Simulation summary

1. FePd2 (I4/mmm): DFT (PBEsol) current-weighted electron mean free path at room temperature 75 nm, spin polarisation of the current towards the majority spin 87 %
2. L10 PdMn (No. 123): DFT (PBEsol) current-weighted electron mean free path at room temperature 43 nm, unsigned degree of spin polarization of the electric current 0.0 %